{"compound": "CdZn2In2O6", "space_group": "R3m", "system": "+1.6% biaxial strain in the (11-20) plane", "method": "GGA-PBEsol", "remark": "doubtful: the gap is so narrow that the bands may be inverted", "conduction-band effective mass [mₑ]": 0.10}
{"compound": "PF5", "space_group": "P63/mmc", "system": "on the lattice of AsF5", "method": "r2SCAN meta-GGA", "conduction-band effective mass [mₑ]": 0.70}
{"compound": "YScH6O6", "space_group": "P-6", "method": "GGA-PBE", "conduction-band effective mass [mₑ]": 0.61}
{"compound": "YSc₃Al₄N₈", "space_group": "R3̄m, #166", "method": "rev-vdW-DF2", "conduction-band effective mass [mₑ]": 0.36}
{"compound": "Sr₂AlNbO₆", "space_group": "P4/mmm, #123", "method": "GGA-PBEsol", "remark": "doubtful", "conduction-band effective mass [mₑ]": 0.40}
{"compound": "CdI₂", "system": "2D slab", "method": "rSCAN", "conduction-band effective mass [mₑ]": 0.47}
{"compound": "Sr₂Ca₂As₂O", "space_group": "Cmm2, #35", "system": "+2% biaxial strain parallel to (100), zero out-of-plane strain", "method": "r2SCAN meta-GGA", "conduction-band effective mass [mₑ]": 0.32}
{"compound": "K₄AgAuBi₂", "space_group": "C2/m, #12", "system": "(100) biaxial strain, ε = +0.5%", "method": "PBE+D3(BJ)", "conduction-band effective mass [mₑ]": 0.27}
{"compound": "LaYO3", "space_group": "P21/m", "method": "GGA-PBEsol", "conduction-band effective mass [mₑ]": 1.14}
{"compound": "InAu₇O₄", "space_group": "C2/m, #12", "method": "revPBE", "conduction-band effective mass [mₑ]": 0.73}
{"compound": "ordered Sc₀.₅Al₀.₅N", "space_group": "P4/mmm, #123", "method": "GGA-PBEsol", "conduction-band effective mass [mₑ]": 0.21}
{"compound": "ordered W₀.₇₅Mo₀.₂₅Se₂", "space_group": "P6̄m2, #187", "system": "at a pressure of 8 GPa", "method": "GFN1-xTB (tight binding)", "conduction-band effective mass [mₑ]": 0.48}
{"compound": "Pb₂ZrTiO₆", "space_group": "Pmm2, #25", "method": "DFT-LDA", "conduction-band effective mass [mₑ]": 0.31}
{"compound": "BaSrHf₂O₆", "space_group": "P4/mmm, #123", "method": "GGA-PBEsol", "conduction-band effective mass [mₑ]": 0.46}
{"compound": "ordered Ge₀.₅Si₂.₅N₄", "space_group": "Pm, #6", "system": "-3% biaxial strain parallel to (001), zero out-of-plane strain", "method": "GGA-PBEsol", "conduction-band effective mass [mₑ]": 0.78}
{"compound": "SiO₂", "space_group": "P6₃22, #182", "method": "revPBE", "conduction-band effective mass [mₑ]": 3.76, "experimental value": "SiO2 (amorphous): electron mass = 0.5 m_e (film, tunnelling effective mass, thermally grown thin oxide, Fowler-Nordheim tunnelling)"}